Calculated properties

At the r2SCAN+rVV10 level, Si(111) with a full OH monolayer on the surface Si atoms, after 7.8 nm⁻² of the OH have been replaced by F (1.15 nm² cell) (remark: from a provisional projection) shows a ⟨ICOHP⟩ of intact Si–Si back bonds, before modification, surface Si sites taking up 1 added F of -5.62 eV and an average back-bond ICOHP to Si after surface modification (unbroken bonds, surface Si with 1 added F) of -5.70 eV.